[r2SCAN+rVV10] clean Cu2O(111), etch step *Cu + *OH + HBr(g) → *Cu-Br + H2O(g) (HBr turning OH into H2O; once the site has reacted with 1 HBr), computational cell spanning 1.24 nm² in the surface plane (remark: the surface is metastable, as it has a lower form): highest occupied level of the slab (before the step, relative to vacuum) = -5.23 eV, lowest unoccupied level of the slab (before the step, relative to vacuum) = -4.40 eV, highest occupied level of the slab (after the step, with any gaseous product gone, relative to vacuum) = -5.32 eV, lowest unoccupied level of the slab (after the step, with any gaseous product gone, relative to vacuum) = -5.02 eV